Computed values

Ti2CrIr (P4/mmm); r²SCAN; resistivity × MFP, worst axis: 14.3 ×10⁻¹⁶ Ω m²; current spin polarization: -41 %
molybdenum hemicarbide (R-3m); r²SCAN; resistivity × MFP, worst axis: 11.0 ×10⁻¹⁶ Ω m²
RbPdPu2S4 (Cmcm); r²SCAN; resistivity × MFP, worst axis: 986 ×10⁻¹⁶ Ω m²; current spin polarization: 74 %
MoFe2Pt (I-4m2); r²SCAN; resistivity × MFP, worst axis: 16.7 ×10⁻¹⁶ Ω m²; current spin polarization: -39 %
Ba2MgPtAu (P4/nmm); r²SCAN; resistivity × MFP, worst axis: 72.2 ×10⁻¹⁶ Ω m²
Sr2MgPd2Zn (Ibam); r²SCAN; resistivity × MFP, worst axis: 50.9 ×10⁻¹⁶ Ω m²
Ca3RhGe3 (Cmcm); r²SCAN; resistivity × MFP, worst axis: 93.2 ×10⁻¹⁶ Ω m²
BaHfBi2 (R-3m); r2SCAN+rVV10; resistivity × MFP, worst axis: 76.3 ×10⁻¹⁶ Ω m²
MnAu2Br6 (C2/c); r2SCAN+U+rVV10; resistivity × MFP, worst axis: 730 ×10⁻¹⁶ Ω m²; current spin polarization: -12 %
Sc2Se (Pnma); r²SCAN; resistivity × MFP, worst axis: 32.1 ×10⁻¹⁶ Ω m²; current spin polarization: 6 %
Ba2Rh2Sn (C2/c); r²SCAN; resistivity × MFP, worst axis: 49.7 ×10⁻¹⁶ Ω m²
Nb4Ru5In (P4/mmm); r²SCAN; resistivity × MFP, worst axis: 70.4 ×10⁻¹⁶ Ω m²; current spin polarization: 11 %
VFe4Ga (Cmmm); r²SCAN; resistivity × MFP, worst axis: 15.8 ×10⁻¹⁶ Ω m²; current spin polarization: 68 %
Nb2Be17 (R-3m); r²SCAN; resistivity × MFP, worst axis: 15.9 ×10⁻¹⁶ Ω m²
Nb8Ru (I4/mmm); r²SCAN; resistivity × MFP, worst axis: 9.36 ×10⁻¹⁶ Ω m²
La2PdSi3 (Imm2); r²SCAN; resistivity × MFP, worst axis: 30.2 ×10⁻¹⁶ Ω m²
Zr4AuC2 (Cmcm); r²SCAN; resistivity × MFP, worst axis: 42.4 ×10⁻¹⁶ Ω m²
BaCoGa2 (Cmcm); r²SCAN; resistivity × MFP, worst axis: 50.1 ×10⁻¹⁶ Ω m²
TiTa4Fe5 (P4/mmm); r²SCAN; resistivity × MFP, worst axis: 12.0 ×10⁻¹⁶ Ω m²; current spin polarization: 56 %
CuAu5Zn4 (P4/mmm); r²SCAN; resistivity × MFP, worst axis: 9.67 ×10⁻¹⁶ Ω m²
Ca3Pd7Sb4 (C2/m); r²SCAN; resistivity × MFP, worst axis: 54.7 ×10⁻¹⁶ Ω m²
Sr3Pt2Ge2 (Immm); r²SCAN; resistivity × MFP, worst axis: 52.4 ×10⁻¹⁶ Ω m²
Sc3AsP (Pmmn); r²SCAN; resistivity × MFP, worst axis: 43.2 ×10⁻¹⁶ Ω m²
Ag2Au5Al3 (C2/c); r²SCAN; resistivity × MFP, worst axis: 19.0 ×10⁻¹⁶ Ω m²
Ca6Zn2In (Immm); r²SCAN; resistivity × MFP, worst axis: 46.2 ×10⁻¹⁶ Ω m²; current spin polarization: 17 %
Y3RhZn2 (Cmmm); r²SCAN; resistivity × MFP, worst axis: 21.3 ×10⁻¹⁶ Ω m²
YHfPt (P4/nmm); r²SCAN; resistivity × MFP, worst axis: 16.1 ×10⁻¹⁶ Ω m²
Sr5Al5Sn (P-6m2); r²SCAN; resistivity × MFP, worst axis: 41.2 ×10⁻¹⁶ Ω m²
Sr4Pd3In (Pmm2); r²SCAN; resistivity × MFP, worst axis: 60.3 ×10⁻¹⁶ Ω m²
La3Ni8Ag (R3m); r²SCAN; resistivity × MFP, worst axis: 34.2 ×10⁻¹⁶ Ω m²
Pd6Zn (R-3m); r²SCAN; resistivity × MFP, worst axis: 9.22 ×10⁻¹⁶ Ω m²
Sr3Pt4As4 (Immm); r²SCAN; resistivity × MFP, worst axis: 52.3 ×10⁻¹⁶ Ω m²